DFT results

monoclinic HfO2, vacancy–C defect pair (V_O–C_O), most stable geometry for each charge state
functional: DD-r²SCAN
remark: not checked against measurements
lowest principal elastic dipole moment at charge 0 (positive sign: defect expands the lattice): 3.7 eV
P2 (q = 0), elastic dipole tensor eigenvalue with P1 ≤ P2 ≤ P3 (positive for expansion): 5.7 eV
P1 in the 0 charge state (elastic dipole principal values ordered P1 ≥ P2 ≥ P3, positive for dilatation of the crystal): 9.7 eV